Crystal	Space group	Theory	Remark	Result
Ti2TaMoCo12	Fmm2	PET-OMat-S (machine-learned potential)	-	VRH shear modulus G 92.18 GPa; Young's modulus E in the Hill approximation 240.1 GPa; maximum zone-centre phonon frequency ω_max of the modelled cell 279.9 cm-1; alloy formation enthalpy from the Pmm2 parent compounds TiMoCo6 and TiTaCo6 -1.031 meV/atom; Voigt-Reuss-Hill Poisson ratio ν_VRH 0.302; speed of sound (longitudinal, polycrystalline) 5.835 km s⁻¹
MgV2Ir3	P4/mmm	SevenNet-0 (machine-learned potential)	-	VRH shear modulus G 57.74 GPa; Young's modulus E in the Hill approximation 160.3 GPa; elastic stiffness coefficient c11 297.6 GPa; elastic stiffness coefficient c12 180.2 GPa; elastic stiffness coefficient c13 221.6 GPa; elastic stiffness coefficient c33 331.0 GPa
Mn3FeCo4	Pmm2	MACE-MPA-0 (machine-learned potential)	-	VRH shear modulus G 82.23 GPa; Young's modulus E in the Hill approximation 212.5 GPa; maximum zone-centre phonon frequency ω_max of the modelled cell 219.9 cm-1; alloy formation enthalpy from the Pmm2 parent compounds Mn3Fe5 and Mn3Co5 -4.197 meV/atom; Voigt-Reuss-Hill Poisson ratio ν_VRH 0.292; speed of sound (longitudinal, polycrystalline) 5.630 km s⁻¹
AgCuIn2Te4	I-42m	DFT-PBEsol	-	VRH shear modulus G 17.06 GPa; Young's modulus E in the Hill approximation 45.74 GPa; elastic stiffness coefficient c11 62.04 GPa; elastic stiffness coefficient c12 40.97 GPa; elastic stiffness coefficient c13 40.84 GPa; elastic stiffness coefficient c33 61.38 GPa
Cd3Zn3S2Te2Se2	Pm	PET-OMAD-S (machine-learned potential)	-	VRH shear modulus G 19.53 GPa; Young's modulus E in the Hill approximation 52.25 GPa; maximum zone-centre phonon frequency ω_max of the modelled cell 303.2 cm-1; alloy formation enthalpy from the Pm parent compounds Cd3Zn3S2Se4 and Cd3Zn3S2Te4 0.309 meV/atom; Voigt-Reuss-Hill Poisson ratio ν_VRH 0.338; speed of sound (longitudinal, polycrystalline) 3.834 km s⁻¹
In4GaP3As2	Imm2	PET-OMAD-S (machine-learned potential)	-	VRH shear modulus G 29.40 GPa; Young's modulus E in the Hill approximation 76.08 GPa; Voigt-Reuss-Hill Poisson ratio ν_VRH 0.294; hardness (Vickers, empirical estimate) 4.439 GPa; speed of sound (longitudinal, polycrystalline) 4.459 km s⁻¹; transverse wave speed cT in a polycrystalline solid 2.409 km s⁻¹
Fe12CoNi3	Pm-3m	EAM (force field)	-	VRH shear modulus G 66.57 GPa; Young's modulus E in the Hill approximation 175.7 GPa; maximum zone-centre phonon frequency ω_max of the modelled cell 311.3 cm-1; alloy formation enthalpy from the Fm-3m parent compounds Fe3Co and Fe3Ni 0.083 meV/atom; Voigt-Reuss-Hill Poisson ratio ν_VRH 0.320; speed of sound (longitudinal, polycrystalline) 5.582 km s⁻¹
Co3IrAl2Ga2	Pmmm	PET-OMat-S (machine-learned potential)	-	VRH shear modulus G 77.48 GPa; Young's modulus E in the Hill approximation 203.8 GPa; maximum zone-centre phonon frequency ω_max of the modelled cell 364.0 cm-1; alloy formation enthalpy from the Pmmm parent compounds Co3IrAl4 and Co3IrGa4 3.982 meV/atom; Voigt-Reuss-Hill Poisson ratio ν_VRH 0.315; speed of sound (longitudinal, polycrystalline) 5.526 km s⁻¹
Cs2PbCd2Se4	C2/m	PET-OMAD-S+D3(BJ) (machine-learned potential)	-	VRH shear modulus G 16.38 GPa; Young's modulus E in the Hill approximation 41.55 GPa; maximum zone-centre phonon frequency ω_max of the modelled cell 203.2 cm-1; Voigt-Reuss-Hill Poisson ratio ν_VRH 0.269; speed of sound (longitudinal, polycrystalline) 2.878 km s⁻¹; transverse wave speed cT in a polycrystalline solid 1.619 km s⁻¹
Cu2HgSnSe3S	Cm	MACE-MPA-0 (machine-learned potential)	-	VRH shear modulus G 17.83 GPa; Young's modulus E in the Hill approximation 47.96 GPa; maximum zone-centre phonon frequency ω_max of the modelled cell 275.4 cm-1; alloy formation enthalpy from the I-42m parent compounds Cu2HgSnSe4 and Cu2HgSnS4 0.115 meV/atom; Voigt-Reuss-Hill Poisson ratio ν_VRH 0.345; speed of sound (longitudinal, polycrystalline) 3.533 km s⁻¹
Pb2CdS3	Immm	SevenNet-l3i5 (machine-learned potential)	-	VRH shear modulus G 20.69 GPa; Young's modulus E in the Hill approximation 55.61 GPa; Voigt-Reuss-Hill Poisson ratio ν_VRH 0.344; speed of sound (longitudinal, polycrystalline) 3.550 km s⁻¹; transverse wave speed cT in a polycrystalline solid 1.730 km s⁻¹; θD from the mean sound velocity 198.0 K
Sb2Se2Te	C2/m	PET-MAD-S 1.6+D3(BJ) (machine-learned potential)	-	VRH shear modulus G 19.42 GPa; Young's modulus E in the Hill approximation 49.63 GPa; Voigt-Reuss-Hill Poisson ratio ν_VRH 0.278
V2Ru4GaSi	P42/mmc	MACE-MPA-0 (machine-learned potential)	-	VRH shear modulus G 115.6 GPa; Young's modulus E in the Hill approximation 302.5 GPa; elastic stiffness coefficient c11 406.8 GPa; elastic stiffness coefficient c12 182.5 GPa; elastic stiffness coefficient c13 196.7 GPa; elastic stiffness coefficient c33 401.5 GPa
MgZn3Ag2F10	Cm	PET-MAD-S 1.6 (machine-learned potential)	-	VRH shear modulus G 22.28 GPa; Young's modulus E in the Hill approximation 60.54 GPa; maximum zone-centre phonon frequency ω_max of the modelled cell 498.5 cm-1; alloy formation enthalpy from the Cmcm parent compounds Mg2AgF5 and Zn2AgF5 1.428 meV/atom; Voigt-Reuss-Hill Poisson ratio ν_VRH 0.359; speed of sound (longitudinal, polycrystalline) 4.448 km s⁻¹
CoPtNi2	I4/mmm	EAM (force field)	-	VRH shear modulus G 62.80 GPa; Young's modulus E in the Hill approximation 170.9 GPa; elastic stiffness coefficient c11 250.9 GPa; elastic stiffness coefficient c12 181.4 GPa; elastic stiffness coefficient c13 183.0 GPa; elastic stiffness coefficient c33 243.8 GPa
InGaSe2	Pmm2	MACE-MPA-0+D3(BJ) (machine-learned potential)	-	VRH shear modulus G 16.10 GPa; Young's modulus E in the Hill approximation 41.13 GPa; Voigt-Reuss-Hill Poisson ratio ν_VRH 0.277
In2PSb	Cm	PET-OMat-S (machine-learned potential)	-	VRH shear modulus G 24.06 GPa; Young's modulus E in the Hill approximation 61.30 GPa; Voigt-Reuss-Hill Poisson ratio ν_VRH 0.274; hardness (Vickers, empirical estimate) 3.633 GPa; speed of sound (longitudinal, polycrystalline) 3.893 km s⁻¹; transverse wave speed cT in a polycrystalline solid 2.173 km s⁻¹
Fe4PdNi7	P-1	PET-OMat-S (machine-learned potential)	-	VRH shear modulus G 73.59 GPa; Young's modulus E in the Hill approximation 192.8 GPa; Voigt-Reuss-Hill Poisson ratio ν_VRH 0.310; speed of sound (longitudinal, polycrystalline) 5.485 km s⁻¹; transverse wave speed cT in a polycrystalline solid 2.878 km s⁻¹; θD from the mean sound velocity 424.1 K
Ge5S2Se2Te	Cm	MACE-MPA-0 (machine-learned potential)	doubtful: it relaxed to a cell whose proportions differ from the given one's by over 8%	VRH shear modulus G 13.19 GPa; Young's modulus E in the Hill approximation 33.48 GPa; Voigt-Reuss-Hill Poisson ratio ν_VRH 0.269; speed of sound (longitudinal, polycrystalline) 2.923 km s⁻¹; transverse wave speed cT in a polycrystalline solid 1.643 km s⁻¹; θD from the mean sound velocity 188.1 K
CsRbSrSn2S4	Cm	PET-OMAD-S (machine-learned potential)	-	VRH shear modulus G 9.45 GPa; Young's modulus E in the Hill approximation 24.95 GPa; maximum zone-centre phonon frequency ω_max of the modelled cell 291.1 cm-1; alloy formation enthalpy from the C2/m parent compounds Cs2SrSn2S4 and Rb2SrSn2S4 1.347 meV/atom; Voigt-Reuss-Hill Poisson ratio ν_VRH 0.320; speed of sound (longitudinal, polycrystalline) 2.955 km s⁻¹
V3Cu	Cmmm	PET-MAD-S 1.6 (machine-learned potential)	-	VRH shear modulus G 44.52 GPa; Young's modulus E in the Hill approximation 122.0 GPa; Voigt-Reuss-Hill Poisson ratio ν_VRH 0.370; speed of sound (longitudinal, polycrystalline) 5.549 km s⁻¹; transverse wave speed cT in a polycrystalline solid 2.519 km s⁻¹; θD from the mean sound velocity 361.4 K
NbV2	P63/mmc	MACE-MPA-0 (machine-learned potential)	-	VRH shear modulus G 68.70 GPa; Young's modulus E in the Hill approximation 183.3 GPa; elastic stiffness coefficient c11 288.2 GPa; elastic stiffness coefficient c12 140.6 GPa; elastic stiffness coefficient c13 135.2 GPa; elastic stiffness coefficient c33 263.6 GPa
TaRuCoGa	F-43m	SevenNet-0 (machine-learned potential)	-	VRH shear modulus G 30.96 GPa; Young's modulus E in the Hill approximation 88.61 GPa; elastic stiffness coefficient c11 231.0 GPa; elastic stiffness coefficient c12 205.1 GPa; elastic stiffness coefficient c44 54.73 GPa; Voigt-Reuss-Hill Poisson ratio ν_VRH 0.431
Sr4ZnCdGe4O2S12	P-4	DFT-r2SCAN	-	VRH shear modulus G 21.97 GPa; Young's modulus E in the Hill approximation 57.02 GPa; alloy formation enthalpy from the P-421m parent compounds Sr2ZnGe2OS6 and Sr2CdGe2OS6 1.083 meV/atom; Voigt-Reuss-Hill Poisson ratio ν_VRH 0.298; speed of sound (longitudinal, polycrystalline) 4.597 km s⁻¹; transverse wave speed cT in a polycrystalline solid 2.466 km s⁻¹